{"formula": "Ir3Sr2O8", "sg": "C2/m", "case": "element: Sr", "xc": "harmonic phonons in HSE06 (with PBEsol+U's Born charges)", "HSE06 rms displacement of Sr along one axis at 0 K [Å]": 0.039, "HSE06 rms displacement of Sr along one axis at 298 K [Å]": 0.081}